Calculated properties

r²SCAN+rVV10 predicts that R-3 ZnPtF6(01-12) on P63/mmc WS2(0001) has an ideal work of separation of 0.225 J m-2, a shortest film–substrate distance of 2.80 Å and an interfacial dipole of 1.16 eV.
r²SCAN+rVV10 gives a TiN(100) [Fm-3m]/ErAs(100) [Fm-3m] stack, lattice match 2 an ideal work of separation of 1.19 J m-2, a shortest film–substrate distance of 2.58 Å and a junction contact potential of -1.41 eV.
r²SCAN+rVV10 predicts that I41/amd WB(001) on Fm-3m TiN(100) has an ideal work of separation of 3.37 J m-2, a shortest film–substrate distance of 2.15 Å and a junction contact potential of 1.90 eV.
r²SCAN+rVV10 predicts that a BeO(11-20) [P6_3mc]/MnF2(100) [P4_2/mnm] stack has an ideal work of separation of 1.16 J m-2, a shortest film–substrate distance of 1.61 Å and an interfacial dipole of -0.294 eV.
r²SCAN+rVV10 predicts that F-43m AlP(110) on I-42d CuAlS2(110), fit 2 has an ideal work of separation of 1.89 J m-2, a shortest film–substrate distance of 2.23 Å and an interfacial dipole of -0.0534 eV.
r²SCAN+rVV10 predicts that a Cu(001)/rock salt-type MgO(001) stack (remark: this method failed a lab check: a work of adhesion's change between two substrates) has an ideal work of separation of 0.760 J m-2, a work of adhesion Wad (at most 2γ_metal) of 0.763 J m-2 and a contact angle (CA) of 128 deg. In the lab, Cu on MgO shows a work of adhesion of 1.92 J/m² ((100) face, 298 K, solid 7 ML Cu film, roughness factor taken as 1.14, adsorption calorimetry).
r²SCAN+rVV10 predicts that a BeO(10-10) [P6_3mc]/Rb2PtC2(10-10) [P-3m1] stack has an ideal work of separation of 0.238 J m-2, a shortest film–substrate distance of 2.90 Å and an interfacial dipole of 0.451 eV.
r²SCAN+rVV10 predicts that a Ti2GaN(0001) [P6_3/mmc]/CaS(100) [Fm-3m] stack (remark: this method failed a lab check: work of separation) has an ideal work of separation of 1.36 J m-2.
r²SCAN+rVV10 predicts that P42/mnm TiO2(110) on P42/mnm MgH2(110) has an ideal work of separation of 1.64 J m-2, a shortest film–substrate distance of 1.96 Å and an interfacial dipole of 0.104 eV.
r²SCAN+rVV10 gives a SrAgP(10-10) [P6_3/mmc]/NiCl2(0001) [R-3m] stack an ideal work of separation of 0.293 J m-2, a shortest film–substrate distance of 2.90 Å and an interfacial dipole of -1.08 eV.
r²SCAN+rVV10 predicts that a CaZnF4(001) [I4_1/a]/Si(100) [Fd-3m] stack has an ideal work of separation of 1.22 J m-2, a shortest film–substrate distance of 1.67 Å and an interfacial dipole of -0.744 eV.
r²SCAN+rVV10 gives P63/mmc Ti(0001) on R3m InSe(0001) (remark: this method failed a lab check: work of separation) an ideal work of separation of 2.30 J m-2.